Computed values

the gas-phase dissociative electron attachment e⁻ + GeH3(NHtBu) → GeH3⁻ + NHtBu was studied in CCSD(T)//ωB97X-D3(BJ) (remark: not checked against measurements), where its thermochemical threshold Eth(0 K) equals 1.75 eV. CH3OH* → CH3O* + H* on acac-precovered Rh(211) (1.7 acac/nm²) (1.78 nm² cell, acac: acetylacetonate) was studied in harmonic transition-state theory on RPBE//rev-vdW-DF2 (remark: the barrier may be too high, as the path starts above the reactants' lowest state), where its log10 of the rate constant of the forward reaction in s⁻¹ at 200 °C equals 3.8, its log10 of the rate constant of the forward reaction in s⁻¹ at 300 °C equals 5.5, its log10 of the rate constant of the forward reaction in s⁻¹ at 400 °C equals 6.7 and its log10 of the reverse rate coefficient in s⁻¹ per surface site at 300 °C, for unit coverages of the reacting species equals 3.0. a bilayer of BiTeBr (Te-Bi-Br from the bottom) midway between AbC AbC and AbC BcA stacking (sites lettered from the bottom, anions in capitals) was studied in rev-vdW-DF2 (remark: not checked against measurements), where its change in electrostatic potential from the bottom vacuum to the top vacuum equals -1545.6 mV. the product complex of the gas-phase ligand exchange MoO2(C2H5)Cl + Zn(C2H5)2 → MoO2(C2H5)2 + Zn(C2H5)Cl (singlet) was studied in PW6B95-D3(BJ)//ωB97X-D3(BJ) (ωB97X-V for some structures) (remark: not checked against measurements), where its ΔH(298 K) relative to separated reactants equals -108.1 kJ mol⁻¹. Interstitial Ni in rhombohedral Bi2Se3 (R-3m) was studied in DFT-HSE06 (remark: a lower state may be missing; a further charge may be stable; this method missed its lab check), where its highest stable charge q equals 2 e and its lowest stable defect charge state equals 0.00 e. An O atom (bonded to 3 Ga and 1 Zn; to 2 Ga and 1 Zn without the defect; 2.70 Å from the defect) at interstitial H (charge -1; as a hydroxyl; nearest metals Zn at 2.5 Å, In at 2.6 Å, In at 2.8 Å, In at 2.9 Å and In at 3.3 Å) in amorphous 10:1:1 indium-gallium-zinc oxide was studied in HSE06 on r²SCAN geometries (remark: such values missed their lab check; a learned potential made the glass; it may ionize in a larger cell; metals trap two of the electrons, and in HSE06 such forms are almost never as stable as charge +1), where its nuclear quadrupole coupling constant C_Q of ¹⁷O equals -3.85 MHz. Within r²SCAN+rVV10, a surface O atom (bonded to 3 Ti, and to C of the adsorbate; 0.1 Å above the adsorbate-free surface's top heavy atom) beside reacted CF2 (turned into CHF2 (with H from the slab, on O)) on TiN(111) with a complete O monolayer at the would-be N positions and 1/3 ML of H bound to O (coverage 1.08 per nm²) (remark: an idealized termination; other products may be lower) is found to have a shortest O–Ti bond length of 2.18 angstrom, an O-Ti bond length (max) of 2.19 angstrom and a substrate–adsorbate bond distance d(O–C) of 1.36 angstrom. Within DFT-r2SCAN, an O atom (bonded to 3 In and 1 Ga; 3.81 Å from the defect) at an O vacancy (charge +2; the missing O was bonded to 4 In; nearest metals In at 1.8 Å, In at 2.3 Å, In at 2.5 Å, In at 2.8 Å and Ga at 3.5 Å) in amorphous In-Ga oxide (In:Ga = 2:1) (remark: not checked against measurements; a learned potential made the glass; includes a lasting rearrangement of the glass; without the cell's charged background, about 0.2 eV higher per unit of positive charge; with the core hole its sign may differ) is found to have an initial-state O 1s core-level binding energy shift relative to the O average in the defect-free film of 0.48 eV and an O 1s BE shift (initial state only, same atom, defective minus pristine) of -0.15 eV. Within transition-state theory on r²SCAN+rVV10, the ligand transfer F* + AlCl(CH3)2 → CH3* + AlFCl(CH3), which hands CH3 to a top Hf atom (originally bonded to 6 F; already with 2 CH3 in place of as many F) on HfF4 surface with (100) orientation (1.52 nm² cell) (remark: this method missed its lab check on barriers; a lower path may exist; the barrier may be largely the molecule's release from another site; the products lie above the transition state) is found to have a log10(rate/s⁻¹) per free site, from the gas at 1 Torr and 350 °C of -6.2, a log10 of the rate coefficient in s⁻¹ for crossing the activation barrier from the adsorbed state, 150 °C of -13.0, a log10 of the rate coefficient in s⁻¹ for crossing the activation barrier from the adsorbed state, 250 °C of -8.3 and a log10 of the rate coefficient in s⁻¹ for crossing the activation barrier from the adsorbed state, 350 °C of -5.1. Within r²SCAN on HSE06 geometries, a tantalum interstitial defect (Ta_i) in α-Al2O3 (R-3c) (charge -1, spin 1, about C1 symmetry, nucleus: Ta with 5 O at 2.14 to 2.23 Å and 2 Al at 2.34 Å, part of the defect and with the most spin) (remark: transition-metal guests' couplings missed their lab check; this charge is never the stable one; the ground state is unsure; the orbital term is left out, and may be large; the isotropic part lacks core polarization; in a test radical the isotropic part was over 25% off the all-electron value) is found to have a ¹⁸¹Ta anisotropic hyperfine parameter b (A∥ = a + 2b) of -6.71 MHz. Si3H8* + Cl* -> SiH3SiH2SiH2* + HCl* on Co/Si-terminated CoSi(100), Cl precoverage 8.5 per nm² (1.17 nm² cell) was studied in optB88-vdW//rev-vdW-DF2 (remark: the same calculation in rev-vdW-DF2 missed its lab check on clean surfaces' barriers; the barrier may be too high, as the path starts above the reactants' lowest state; the surface itself rearranges; the layer rearranges into a higher form than its reference, and a lower one may exist; it binds differently on the clean surface), where its difference in gas-referenced transition-state energy between the covered and clean surfaces (covered − clean) equals 5.09 eV. the reaction Ti(N(CH3)2)2Cl2* → Ti(N(CH3)2)2Cl* + Cl* on Al-terminated γ-TiAl(110) precovered with 7.3 Cl per nm² (1.37 nm² cell) was studied in RPBE//rev-vdW-DF2 (remark: the layer has a lower arrangement that the search missed; the saddle has no imaginary mode on a rigid slab; the surface itself rearranges; counts from the reactant's rearranged layer; the top may be too high, as its layer is in a higher form than the reactant's; the search may have missed a lower arrangement of the layer; may include a further rebuilding of the surface; the layer is metastable; it binds differently on the clean surface), where its difference in gas-referenced transition-state energy between the covered and clean surfaces (covered − clean) equals 2.94 eV. Hf0.25Zr0.75O2:Si (Pca2₁, Si on 3.12% of cation sites) (stress-free, one quasi-random Zr24Hf7SiO64 cell) was studied in DFT-PBEsol (remark: not checked against measurements), where its theoretical band gap Eg (counting any defect levels) equals 3.87 eV. Within HSE06 on r²SCAN geometries, a Zn atom (bonded to 4 O; 2.02 Å from the defect) at an O vacancy (charge +2; the missing O was bonded to 1 In and 3 Zn; nearest metals Zn at 2.0 Å, Zn at 2.2 Å, Zn at 2.5 Å, In at 2.6 Å and In at 3.3 Å) in amorphous In-Zn-O with In:Zn = 1:5 (remark: such values missed their lab check; a learned potential made the glass) is found to have a ⁶⁷Zn NQCC (C_Q) of 26.8 MHz. A nitrogen atom occupying an oxygen lattice site (NO) in zircon-type ZrSiO4 (charge +2, spin 1/2, about C1 symmetry, nucleus: Zr with 7 O at 2.02 to 2.45 Å and 1 N at 2.21 Å, 2.21 Å from the atom with the most spin) was studied in PBEsol on HSE06 geometries (remark: a lower, rearranged state exists), where its quadrupolar coupling constant of ⁹¹Zr equals -28.7 MHz and its net unpaired spin inside the atomic Voronoi polyhedron equals -0.007 electrons. Within DFT-r2SCAN, Ta-doped β-Ga2O3 (C2/m, 8.33% of Ga sites substituted, 3.2×10²¹ cm⁻³) (periodic array of neutral dopants, site beside 6 O, at the undoped r2SCAN lattice, site symmetry m, no spin-orbit coupling) (remark: not checked against measurements; dopant states pin the Fermi level, so the carrier count is an estimate) is found to have a valence-band shift ΔEv relative to the undoped crystal, aligned at the host cores of -0.157 eV, a remaining spectral weight at the top of the valence band of 92 %, a tantalum character of the valence band edge of 0.2 %, an exchange splitting of the valence band maximum (minority minus majority spin) of 0.006 eV, a ΔE_CBM (doped minus undoped, host cores aligned) of 0.048 eV and a Bloch spectral weight of the CB edge of 84 %. Fe on Ga's site next to S on N's site in wurtzite GaN (P63mc) (charge +1, spin 5/2, about C3v symmetry, nucleus: Ga with 4 N at 1.94 to 1.98 Å, 4.77 Å from the atom with the most spin) was studied in DFT-HSE06, where its ⁶⁹Ga quadrupole coupling constant equals 8.63 MHz, its quadrupole asymmetry parameter equals 0.00, its net unpaired spin inside the atomic Voronoi polyhedron equals 0.004 electrons, its s-orbital spin population in the atom's PAW sphere equals 0.001 electrons, its p contribution to the site's PAW-sphere spin magnetisation equals 0.004 electrons and its d-orbital spin population in the atom's PAW sphere equals 0.001 electrons. the reaction (EtCp)* → cyclo[C(CHCH3)CHCHCHCH]* + H* on Al-terminated NiAl(100) was studied in rev-vdW-DF2 (remark: this method missed its lab check), where its activation energy from the adsorbed reactant equals 0.81 eV. Within r²SCAN on HSE06 geometries, Ru on Si's site in 4H-SiC (P63mc) (4H polytype, charge +1, spin 1/2, on the hexagonal site of Si, about C1 symmetry, nucleus: Si with 4 C at 1.88 to 1.90 Å, 3.12 Å from the atom with the most spin) (remark: sensitive to the k-mesh) is found to have a net unpaired spin inside the atomic Voronoi polyhedron of 0.015 electrons. Within HSE06 on r²SCAN+rVV10 geometries, a vertical heterostructure of one PtSe2 monolayer on one polar α-In2Se3-type In2Te3 monolayer (2×2 on √3×√3 cells, rotated by 30°, the polar layer strained to fit, the polar layer's dipole towards PtSe2, which lies on its fourfold side) (remark: not checked against measurements) is found to have a valence band maximum relative to the vacuum above (at 0.40 of the way from Γ to K in the supercell's folded zone) of -4.902 eV, a layer-projected weight of the valence band maximum (VBM) on layer 1 from the bottom of 100 %, a layer-projected weight of the valence band maximum (VBM) on layer 2 from the bottom of 0.00 %, a conduction band minimum relative to the vacuum above, at M in the supercell's folded zone of -4.150 eV, a layer 1 character of the conduction-band minimum (bottom layer = 1) of 6 % and a layer 2 character of the conduction-band minimum (bottom layer = 1) of 94 %. H⁺ release from aqueous [Mn(HSO4)(H2O)5]⁺ to form dissolved [Mn(SO4)(H2O)5] (ligand, in any protonation state: sulfate) was studied in LC-ωPBE-D3(BJ)/SMD//B3LYP-D4 with no outer waters and a literature proton hydration energy (remark: the same calculation in ωB97M-V/SMD missed its lab check; the method's mean absolute error on like measurements is 4.1 log units), where its acid dissociation constant (pKa) at 25 °C equals -0.6. Au_6 cluster on β-Si3N4(10-10) with 4.5 NH2 and 4.5 NH groups per nm² (lowest form found, unreacted with the surface) was studied in rev-vdW-DF2 (remark: the same calculation in r2SCAN+rVV10 missed its lab check; may include a change of the surface itself), where its Eb = [n E_adatom/slab − E_cluster/slab − (n − 1) E_slab]/n equals 1.35 eV and its detachment energy of one atom to an isolated adatom equals 2.03 eV. Within DFT-HSE06, an interstitial N2 molecule in amorphous Ga-Zn oxide (Ga:Zn = 2:1) (Fermi level at the conduction band minimum, against N2 gas) (remark: a learned potential made the glass; not checked against measurements; without dispersion) is found to have a standard deviation of the defect formation energy over void-adjacent sites (q = 0) of 0.37 eV. Within DFT-r2SCAN, La migration by the vacancy mechanism in NiSi (Pnma) (on Si's site, paired with a vacancy of Si, axes b < a < c) is found to have a Q_Bader(La), lowest-energy state of 1.39 e, a La magnetic moment in the lowest-energy configuration of 0 μ_B, a ΔV_rel (ground state) of 12.1 Å^3, a nearest lanthanum-nickel separation in the lowest-energy state of 2.64 angstrom and a nearest lanthanum-silicon separation in the lowest-energy state of 2.87 angstrom.